Computed values

## reaction Ru(dmpd)2* + O* → Ru(CH3C(CH)CHC(CH2)CH3)(dmpd)* + OH* on Ru(0001) precovered with 7.5 O per nm², 1.59 nm² cell, dmpd: 2,4-dimethylpentadienyl
harmonic transition-state theory on r2SCAN+rVV10//rev-vdW-DF2 results
remark: the same calculation in rev-vdW-DF2 missed its lab check on clean surfaces' barriers; may be too fast, as any rise to the separated fragments isn't counted
log10 of the forward rate constant in s⁻¹ (200 °C, per site at unit coverages): 5.6
log10 of the forward rate constant in s⁻¹ (300 °C, per site at unit coverages): 6.9
log10 of the forward rate constant in s⁻¹ (400 °C, per site at unit coverages): 7.9

## reaction CH3OH* → CH3* + OH* on Rh(111) precovered with 1.3 hfac per nm², 1.57 nm² cell, hfac: hexafluoroacetylacetonate
harmonic transition-state theory on rev-vdW-DF2 results
remark: this method missed its lab check on clean surfaces' barriers; the barrier may be too high, as the path starts above the reactants' lowest state
log10 of the forward rate constant in s⁻¹ (200 °C): -8.6
log10 of the forward rate constant in s⁻¹ (300 °C): -4.7
log10 of the forward rate constant in s⁻¹ (400 °C): -1.9
log10 of the backward rate constant in s⁻¹ (300 °C, per site at unit coverages): -5.7
log10 of the reaction probability per collision from the gas (300 °C, if the layer doesn't block it): -12.0